[WC] ordered CaHf0.5Zr0.5S3 (space group #146): E_mix (ref. CaZrS3 and CaHfS3, both R32) = -0.131 meV atom⁻¹